First-principles data

With PBEsol, we obtain for a titanium dopant on a niobium site (site 2 of 2) in NbRh [Pmma] (1 in every 12 substituted) (remark: doubtful) an energy of substitution of -0.41 eV.